Computed values

* InGa$_2$Al$_5$As$_8$ [#8], neutral Al vacancy (site 2 of 5), 32-atom host supercell: M05-2X (remark: doubtful: the moment doesn't fit the electron count, so bands are partly filled on this k-mesh) calculated maximum bandgap in the neighbourhood of the Fermi energy 0.845 eV, calculated E$_{gap}$ (HOMO-LUMO) 0.000 eV, total magnetization of the cell 1.5 μ_B, maximum local spin moment 0.365 μ_B
* InGa$_2$P$_3$ [#31], neutral antisite Ga on the P sublattice (next to 1 Ga and 3 In), 24-atom host supercell: HSE06 (remark: doubtful: the moment doesn't fit the electron count, so bands are partly filled on this k-mesh) calculated maximum bandgap in the neighbourhood of the Fermi energy 0.220 eV, calculated E$_{gap}$ (HOMO-LUMO) 0.000 eV, total magnetization of the cell 1 μ_B, maximum local spin moment 0.145 μ_B
* Cd$_3$ZnSeTe$_3$ [#25], Sb at the Cd position (next to 1 Se and 3 Te), 1 in every 12 substituted: PBEsol+D3(BJ) (remark: doubtful: the moment doesn't fit the electron count, so bands are partly filled on this k-mesh) total magnetization of the cell 0.750 μ_B, maximum local spin moment 0.172 μ_B
* LiSnAs [#166], (10$\bar{1}$1) surface plane, d$_{slab}$ = 10.8 Å: GAM ionization potential (IP) 3.73 eV
* SnGeO$_2$ [#129], neutral native Ge interstitial, 32-atom supercell, elemental reference states: HSE06 (remark: doubtful: it includes the strain energy of another functional's geometry) defect formation energy 4.11 eV
* Li6CuB4O10 [P1], neutral copper-on-boron antisite (site 2 of 4), supercell of 42 atoms: r2SCAN total magnetization of the cell 2 μ_B, maximum local spin moment 0.660 μ_B
* Pt$_6$Ir$_4$AlCo [#38]: N12 (remark: not the ground state) density of states within about 0.4 eV of the Fermi energy 1.293 states/eV per atom, spin polarization near the Fermi level -9.90 %, maximum local spin moment 1.550 μ_B, excess enthalpy over a mechanical mixture of Cmmm Pt$_3$Ir$_2$Al and Cmmm Pt$_3$Ir$_2$Co -0.503 meV per atom
* TiV$_5$Pd$_2$ [#115], Ta at the Ti position, 1 in every 4 substituted: r2SCAN-L density of states within about 0.4 eV of the Fermi energy 1.238 states/eV per atom